Calculated properties

At the r2SCAN+rVV10 level, ordered MgSe₀.₇₅S₀.₂₅ (space group P6₃/mmc, hexagonal) shows a ρ of 3.24 g/cc, a decomposition energy (negative if stable) of 68 meV atom⁻¹ and an E_coh of 3.77 eV per atom.
At the r2SCAN meta-GGA level, the (210) surface of A15 Mo3Ge (space group Pm-3n) shows a specific surface energy of 2.66 J m⁻².
According to HSE06 hybrid DFT, LiNiO2 (space group C2/m) (temperature: 300) has a fractional four-phonon scattering rate Γ_4/Γ_tot of heat-carrying phonons at 300 K from the HSE06 Boltzmann transport equation (BTE) of 16.0 %, a κ-weighted median phonon MFP (HSE06, BTE, 300 K) of 11.7 nm and a κ_L enhancement of the isotopically pure crystal over natural abundance at 300 K in HSE06 of 2.2 %.
According to r2SCAN+U, the sodium silver copper oxide Na₃AgCu₄O₈ (space group P2/m, monoclinic) has a lattice thermal conductivity along the a axis at 300 K from the Boltzmann transport equation with r2SCAN+U of 3.00 W/mK, a lattice thermal conductivity along the b axis at 300 K (BTE, r2SCAN+U) of 15.37 W/mK, a κ_L along c at 300 K (r2SCAN+U, phonon BTE) of 4.25 W/mK, a maximum directional κ_L at 300 K from the r2SCAN+U phonon Boltzmann transport equation of 15.37 W/mK, a r2SCAN+U BTE phonon MFP at 50% thermal conductivity accumulation at 300 K of 12.9 nm and a r2SCAN+U BTE mean phonon thermal conductivity at 300 K neglecting phonon-isotope scattering of 7.82 W/mK.
According to HSE06 hybrid DFT, WTe₃O₁₂ (space group R3̄, rhombohedral) (temperature: 300) has a lattice part of the thermal conductivity parallel to c at 300 K (Boltzmann transport theory, HSE06 hybrid DFT) of 37.02 W/mK.
At the HSE06 hybrid DFT level, the gallium selenide Ga₂Se₅ (space group I4/m, tetragonal) shows a net magnetic moment μ of 0.00 Bohr magnetons per atom.
According to r2SCANh, ZnWNF₅ (space group P4, tetragonal) has a formation enthalpy of -2.27 eV per atom.
According to r2SCAN meta-GGA, the scandium titanium nitride Sc₆Ti₂N₇ (space group Fm3̄m, cubic) has a net magnetic moment μ of 0.00 Bohr magnetons per atom.
At the r2SCAN meta-GGA level, WB₂C₂ (space group P6̄m2, hexagonal) shows a net magnetic moment μ of 0.00 Bohr magnetons per atom.
According to r2SCAN meta-GGA, the thallium molybdenum fluoride TlMoF₄ (space group P2₁/c, monoclinic) has a bulk modulus B_0 of 36 GPa.
According to r2SCAN meta-GGA, chalcopyrite TlAgS₂ has a formation enthalpy of -0.23 eV per atom.
At the r2SCAN meta-GGA level, Cu3Ag (space group P4/nmm) shows a net magnetic moment μ of 0.00 Bohr magnetons per atom.
According to r2SCAN meta-GGA, wurtzite BAs(101̄3) surface (space group P6₃mc, hexagonal) has a specific surface energy of 1.65 J m⁻².
At the r2SCAN meta-GGA level, BaMgTaN3 (space group C2/c) shows a net magnetic moment μ of 0.00 Bohr magnetons per atom.
At the an optimally tuned hybrid with spin-orbit coupling level, CdZn₃(CN₂)₄ (space group I4̄2m, tetragonal) shows a calculated E_g of 5.07 eV.
At the r2SCAN meta-GGA level, the lithium germanide LiGe (space group Cmcm, orthorhombic) shows a root-mean-square band velocity at E_F of 11.26 10⁵ m/s, an unscreened plasma frequency along a of 9.36 eV, an ω_p,b of 3.57 eV and a plasma frequency for light polarized along c of 4.49 eV.